Computed values

With DFT (r2SCAN), we obtain for an O atom (bonded to 3 In and 1 Zn; 2.87 Å from the defect) at an O vacancy holding one H (charge +1; as H on metal; the missing O was bonded to 4 In; nearest metals In at 2.1 Å, In at 2.2 Å, In at 2.3 Å, In at 2.8 Å and In at 3.8 Å) in amorphous oxide with a metal composition of In:Ga:Zn = 4:1:1 (remark: not checked against measurements; a learned potential made the glass; without the cell's charged background, about 0.2 eV higher per unit of positive charge; with the core hole its sign may differ) an initial-state O 1s core-level shift (CLS) from the mean O binding energy in the defect-free film of 0.07 eV and an initial-state contribution to the O 1s binding energy shift, referenced to the same atom with no defect present of 0.28 eV.
With DFT (r2SCAN), we obtain for an O atom (neighbours Zn at 1.91 Å (which has 4 O), Zn at 1.93 Å (4 O), In at 2.08 Å (4 O); 2.58 Å from the defect) at an O vacancy holding two H (charge 0; as two H on metals; the missing O was bonded to 3 In and 1 Zn; nearest metals In at 1.7 Å, Zn at 2.3 Å, In at 2.4 Å, In at 2.7 Å and In at 3.6 Å) in amorphous In-Zn oxide (In:Zn = 1:3) (remark: not checked against measurements; a learned potential made the glass; with the core hole its sign may differ) an initial-state O 1s core-level shift (CLS) from the mean O binding energy in the defect-free film of -0.97 eV and an initial-state contribution to the O 1s binding energy shift, referenced to the same atom with no defect present of -0.69 eV.
Calculations on an O atom (bonded to 2 Ga and 1 Zn; 3.08 Å from the defect) at interstitial H (charge -1; as H on metal; nearest metals Zn at 1.7 Å, Zn at 1.7 Å, Zn at 3.2 Å, Ga at 3.3 Å and Ga at 3.3 Å) in amorphous Ga-Zn-O with Ga:Zn = 1:1 with DFT (r2SCAN) (remark: not checked against measurements; a learned potential made the glass; usually not the lowest form at this charge; without the cell's charged background, about 0.2 eV higher per unit of positive charge; with the core hole its sign may differ) yield an initial-state O 1s core-level shift (CLS) from the mean O binding energy in the defect-free film of -0.37 eV and an initial-state contribution to the O 1s binding energy shift, referenced to the same atom with no defect present of 0.16 eV.
With DFT (r2SCAN), we obtain for an O atom (bonded to 2 In and 2 Zn; 3.30 Å from the defect) at interstitial H (charge +1; as a hydroxyl; nearest metals In at 2.5 Å, Zn at 2.5 Å, Zn at 2.5 Å, Ga at 2.8 Å and Zn at 3.1 Å) in InGaZnO4 (amorphous) (remark: not checked against measurements; a learned potential made the glass; without the cell's charged background, about 0.2 eV higher per unit of positive charge; with the core hole its sign may differ) an initial-state O 1s core-level shift (CLS) from the mean O binding energy in the defect-free film of 0.70 eV and an initial-state contribution to the O 1s binding energy shift, referenced to the same atom with no defect present of 0.11 eV.
With DFT (r2SCAN), we obtain for an O atom (bonded to 2 In and 1 Ga; 2.69 Å from the defect) at an O vacancy holding one H (charge -1; as H on metal; the missing O was bonded to 1 In and 2 Ga; nearest metals In at 1.7 Å, Ga at 1.9 Å, Ga at 1.9 Å, Ga at 3.2 Å and Ga at 3.6 Å) in amorphous In-Ga-Zn oxide (In:Ga:Zn = 1:4:1) (remark: not checked against measurements; a learned potential made the glass; metals trap two of the electrons, and in HSE06 such forms are almost never as stable as charge +1; without the cell's charged background, about 0.2 eV higher per unit of positive charge; with the core hole its sign may differ) an initial-state O 1s core-level shift (CLS) from the mean O binding energy in the defect-free film of -0.31 eV and an initial-state contribution to the O 1s binding energy shift, referenced to the same atom with no defect present of -0.18 eV.
With DFT (r2SCAN), we obtain for an O atom (bonded to 3 Ga; 3.79 Å from the defect) at interstitial H (charge -1; as H on metal; nearest metals Ga at 1.5 Å, Ga at 2.7 Å, Ga at 2.9 Å, In at 3.2 Å and Ga at 3.3 Å) in amorphous In-Ga-O with In:Ga = 1:5 (remark: not checked against measurements; a learned potential made the glass; usually not the lowest form at this charge; includes a lasting rearrangement of the glass; without the cell's charged background, about 0.2 eV higher per unit of positive charge; with the core hole its sign may differ) an initial-state O 1s core-level shift (CLS) from the mean O binding energy in the defect-free film of 0.78 eV and an initial-state contribution to the O 1s binding energy shift, referenced to the same atom with no defect present of 0.07 eV.
With DFT (r2SCAN), we obtain for an O atom (bonded to 2 In and 2 Zn; to 2 In and 1 Zn without the defect; 3.53 Å from the defect) at interstitial H (charge +1; as a hydroxyl; nearest metals Zn at 2.3 Å, Zn at 2.5 Å, In at 2.7 Å, In at 2.7 Å and In at 2.7 Å) in amorphous In-Zn-O with In:Zn = 1:2 (remark: not checked against measurements; a learned potential made the glass; without the cell's charged background, about 0.2 eV higher per unit of positive charge; with the core hole its sign may differ) an initial-state O 1s core-level shift (CLS) from the mean O binding energy in the defect-free film of -0.23 eV and an initial-state contribution to the O 1s binding energy shift, referenced to the same atom with no defect present of 0.25 eV.
With DFT (r2SCAN), we obtain for an O atom (bonded to 1 In and 2 Ga; 2.83 Å from the defect) at an O vacancy holding one H (charge +1; as H on metal; the missing O was bonded to 1 In and 3 Ga; nearest metals Ga at 1.9 Å, Ga at 1.9 Å, Ga at 2.4 Å, In at 2.7 Å and Ga at 3.2 Å) in amorphous In-Ga-O with In:Ga = 1:2 (remark: not checked against measurements; a learned potential made the glass; without the cell's charged background, about 0.2 eV higher per unit of positive charge; with the core hole its sign may differ) an initial-state O 1s core-level shift (CLS) from the mean O binding energy in the defect-free film of -0.17 eV and an initial-state contribution to the O 1s binding energy shift, referenced to the same atom with no defect present of 0.05 eV.
Calculations on an O atom (bonded to 1 In, 1 Ga and 2 Zn; 3.97 Å from the defect) at interstitial H (charge +1; as a hydroxyl; nearest metals Ga at 2.2 Å, Ga at 2.4 Å, Zn at 2.5 Å, In at 3.0 Å and In at 3.0 Å) in amorphous oxide with a metal composition of In:Ga:Zn = 3:2:1 with DFT (r2SCAN) (remark: not checked against measurements; a learned potential made the glass; without the cell's charged background, about 0.2 eV higher per unit of positive charge; with the core hole its sign may differ) yield an initial-state O 1s core-level shift (CLS) from the mean O binding energy in the defect-free film of 0.27 eV and an initial-state contribution to the O 1s binding energy shift, referenced to the same atom with no defect present of 0.04 eV.
Calculations on an O atom (bonded to 2 Ga and 2 Zn; to 2 Ga and 1 Zn without the defect; 3.88 Å from the defect) at interstitial H (charge +1; as a hydroxyl; nearest metals Ga at 2.3 Å, Zn at 2.4 Å, Zn at 2.5 Å, Zn at 2.7 Å and Ga at 2.9 Å) in amorphous In-Ga-Zn oxide (In:Ga:Zn = 1:3:2) with DFT (r2SCAN) (remark: not checked against measurements; a learned potential made the glass; includes a lasting rearrangement of the glass; without the cell's charged background, about 0.2 eV higher per unit of positive charge; with the core hole its sign may differ) yield an initial-state O 1s core-level shift (CLS) from the mean O binding energy in the defect-free film of 0.52 eV and an initial-state contribution to the O 1s binding energy shift, referenced to the same atom with no defect present of 0.77 eV.
With DFT (r2SCAN), we obtain for an O atom (bonded to 2 Ga and 1 Zn; to 2 Ga and 2 Zn without the defect; 1.80 Å from the defect) at an O vacancy holding two H (charge +2; as one H on metal and a hydroxyl; the missing O was bonded to 2 Ga and 1 Zn; nearest metals Ga at 1.6 Å, Zn at 2.7 Å, Ga at 2.8 Å, Ga at 2.8 Å and Ga at 3.1 Å) in amorphous oxide with a metal composition of In:Ga:Zn = 1:2:1 (remark: not checked against measurements; a learned potential made the glass; without the cell's charged background, about 0.2 eV higher per unit of positive charge; with the core hole its sign may differ) an initial-state O 1s core-level shift (CLS) from the mean O binding energy in the defect-free film of 0.77 eV and an initial-state contribution to the O 1s binding energy shift, referenced to the same atom with no defect present of -0.03 eV.
Calculations on an O atom (bonded to 1 Ga and 2 Zn; to 2 Ga and 2 Zn without the defect; 3.21 Å from the defect) at interstitial H (charge +1; as a hydroxyl; nearest metals Ga at 2.3 Å, Ga at 2.5 Å, Zn at 2.6 Å, Ga at 2.6 Å and Zn at 3.1 Å) in amorphous Ga-Zn-O with Ga:Zn = 5:1 with DFT (r2SCAN) (remark: not checked against measurements; a learned potential made the glass; without the cell's charged background, about 0.2 eV higher per unit of positive charge; with the core hole its sign may differ) yield an initial-state O 1s core-level shift (CLS) from the mean O binding energy in the defect-free film of -0.31 eV and an initial-state contribution to the O 1s binding energy shift, referenced to the same atom with no defect present of -0.18 eV.
Calculations on an O atom (bonded to 3 In and 1 Zn; 2.92 Å from the defect) at interstitial H (charge -1; as H on metal; nearest metals In at 1.9 Å, In at 2.2 Å, Ga at 2.8 Å, Zn at 2.9 Å and In at 2.9 Å) in amorphous In-Ga-Zn oxide (In:Ga:Zn = 3:1:1) with DFT (r2SCAN) (remark: not checked against measurements; a learned potential made the glass; usually not the lowest form at this charge; without the cell's charged background, about 0.2 eV higher per unit of positive charge; with the core hole its sign may differ) yield an initial-state O 1s core-level shift (CLS) from the mean O binding energy in the defect-free film of 0.19 eV and an initial-state contribution to the O 1s binding energy shift, referenced to the same atom with no defect present of -0.17 eV.
Calculations on an O atom (bonded to 1 Ga and 2 Zn; 3.78 Å from the defect) at interstitial H (charge +1; as a hydroxyl; nearest metals Zn at 2.4 Å, Ga at 2.5 Å, Ga at 2.8 Å, Ga at 2.8 Å and Ga at 2.9 Å) in amorphous Ga-Zn-O with Ga:Zn = 2:1 with DFT (r2SCAN) (remark: not checked against measurements; a learned potential made the glass; includes a lasting rearrangement of the glass; without the cell's charged background, about 0.2 eV higher per unit of positive charge; with the core hole its sign may differ) yield an initial-state O 1s core-level shift (CLS) from the mean O binding energy in the defect-free film of -0.82 eV and an initial-state contribution to the O 1s binding energy shift, referenced to the same atom with no defect present of 0.06 eV.
With DFT (r2SCAN), we obtain for an O atom (bonded to 4 In; 3.37 Å from the defect) at an O vacancy holding two H (charge +2; as one H on metal and a hydroxyl; the missing O was bonded to 2 In and 1 Zn; nearest metals Zn at 1.9 Å, In at 2.3 Å, In at 2.5 Å, Zn at 2.7 Å and In at 3.4 Å) in amorphous In-Zn-O with In:Zn = 5:1 (remark: not checked against measurements; a learned potential made the glass; without the cell's charged background, about 0.2 eV higher per unit of positive charge; with the core hole its sign may differ) an initial-state O 1s core-level shift (CLS) from the mean O binding energy in the defect-free film of -0.07 eV and an initial-state contribution to the O 1s binding energy shift, referenced to the same atom with no defect present of 0.00 eV.
With DFT (r2SCAN), we obtain for an O atom (bonded to 4 In; 2.55 Å from the defect) at interstitial H (charge -1; as H on metal; nearest metals Zn at 1.7 Å, In at 1.9 Å, In at 2.2 Å, In at 2.8 Å and In at 3.2 Å) in amorphous oxide with a metal composition of In:Ga:Zn = 3:1:2 (remark: not checked against measurements; a learned potential made the glass; usually not the lowest form at this charge; without the cell's charged background, about 0.2 eV higher per unit of positive charge; with the core hole its sign may differ) an initial-state O 1s core-level shift (CLS) from the mean O binding energy in the defect-free film of -0.29 eV and an initial-state contribution to the O 1s binding energy shift, referenced to the same atom with no defect present of -0.26 eV.
With DFT (r2SCAN), we obtain for an O atom (bonded to 2 Ga and 1 Zn; to 2 Ga and 2 Zn without the defect; 2.46 Å from the defect) at an O vacancy (charge +2; the missing O was bonded to 2 Ga and 2 Zn; nearest metals Zn at 2.1 Å, Ga at 2.5 Å, Ga at 2.6 Å, Ga at 2.6 Å and Zn at 2.7 Å) in amorphous Ga-Zn-O with Ga:Zn = 1:2 (remark: not checked against measurements; a learned potential made the glass; without the cell's charged background, about 0.2 eV higher per unit of positive charge; with the core hole its sign may differ) an initial-state O 1s core-level shift (CLS) from the mean O binding energy in the defect-free film of 0.10 eV and an initial-state contribution to the O 1s binding energy shift, referenced to the same atom with no defect present of 0.09 eV.
Calculations on an O atom (bonded to 4 In; to 3 In without the defect; 3.20 Å from the defect) at an O vacancy (charge 0; the missing O was bonded to 3 In and 1 Zn; nearest metals In at 1.7 Å, Zn at 1.9 Å, In at 2.5 Å, In at 2.6 Å and In at 3.2 Å) in amorphous oxide with a metal composition of In:Ga:Zn = 2:1:3 with DFT (r2SCAN) (remark: not checked against measurements; a learned potential made the glass; includes a lasting rearrangement of the glass; with the core hole its sign may differ) yield an initial-state O 1s core-level shift (CLS) from the mean O binding energy in the defect-free film of 0.10 eV and an initial-state contribution to the O 1s binding energy shift, referenced to the same atom with no defect present of 0.34 eV.
Calculations on an O atom (bonded to 1 In and 2 Zn; 3.15 Å from the defect) at an O vacancy holding one H (charge -1; as H on metal; the missing O was bonded to 1 Ga and 2 Zn; nearest metals Zn at 1.6 Å, Ga at 1.6 Å, Zn at 2.6 Å, Zn at 2.7 Å and Zn at 3.4 Å) in amorphous oxide with a metal composition of In:Ga:Zn = 2:1:1 with DFT (r2SCAN) (remark: not checked against measurements; a learned potential made the glass; it may ionize in a larger cell; metals trap two of the electrons, and in HSE06 such forms are almost never as stable as charge +1; without the cell's charged background, about 0.2 eV higher per unit of positive charge; with the core hole its sign may differ) yield an initial-state O 1s core-level shift (CLS) from the mean O binding energy in the defect-free film of -0.67 eV and an initial-state contribution to the O 1s binding energy shift, referenced to the same atom with no defect present of 0.13 eV.
Calculations on an O atom (bonded to 2 In and 2 Ga; to 1 In and 2 Ga without the defect; 3.65 Å from the defect) at an O vacancy holding two H (charge +2; as one H on metal and a hydroxyl; the missing O was bonded to 2 In and 2 Zn; nearest metals In at 1.9 Å, Zn at 2.1 Å, Zn at 2.2 Å, In at 2.6 Å and Zn at 3.7 Å) in amorphous oxide with a metal composition of In:Ga:Zn = 5:1:3 with DFT (r2SCAN) (remark: not checked against measurements; a learned potential made the glass; without the cell's charged background, about 0.2 eV higher per unit of positive charge; with the core hole its sign may differ) yield an initial-state O 1s core-level shift (CLS) from the mean O binding energy in the defect-free film of 0.01 eV and an initial-state contribution to the O 1s binding energy shift, referenced to the same atom with no defect present of 0.28 eV.
With DFT (r2SCAN), we obtain for an O atom (bonded to 1 In, 1 Ga and 2 Zn; 3.51 Å from the defect) at an O vacancy (charge +2; the missing O was bonded to 2 In and 1 Zn; nearest metals In at 2.3 Å, Zn at 2.6 Å, Zn at 2.8 Å, In at 2.9 Å and Zn at 3.2 Å) in amorphous oxide with a metal composition of In:Ga:Zn = 2:1:2 (remark: not checked against measurements; a learned potential made the glass; without the cell's charged background, about 0.2 eV higher per unit of positive charge; with the core hole its sign may differ) an initial-state O 1s core-level shift (CLS) from the mean O binding energy in the defect-free film of 0.70 eV and an initial-state contribution to the O 1s binding energy shift, referenced to the same atom with no defect present of 0.31 eV.
With DFT (r2SCAN), we obtain for an O atom (bonded to 4 In; 3.63 Å from the defect) at interstitial H (charge +1; as a hydroxyl; nearest metals Zn at 2.4 Å, In at 2.6 Å, Zn at 2.8 Å, In at 2.9 Å and In at 2.9 Å) in amorphous In-Zn-O with In:Zn = 2:1 (remark: not checked against measurements; a learned potential made the glass; without the cell's charged background, about 0.2 eV higher per unit of positive charge; with the core hole its sign may differ) an initial-state O 1s core-level shift (CLS) from the mean O binding energy in the defect-free film of -0.18 eV and an initial-state contribution to the O 1s binding energy shift, referenced to the same atom with no defect present of 0.21 eV.